At the PBEsol level, the band of the O-H stretch of OH bonded to Zr (the highest in wavenumber of 3 such; one mode per cell) at the reacting site before the step Zr-O-H* + Hf(NMe2)4 → Zr-O-Hf(NMe2)3* + HNMe2 (earlier: ZrCl4 binds at O-H and loses Cl as HCl, then H2O replaces the grafted group's Cl with OH, releasing HCl (three times)) on (101)-oriented alpha-cristobalite SiO₂ with 4.9 Q3 Si-OH surface sites per nm² (1.6 nm² cell) (remark: not checked against measurements; rough, from few k-points) shows an absolute IR intensity A per cell (E ∥ surface, both directions summed) of 76 km/mol.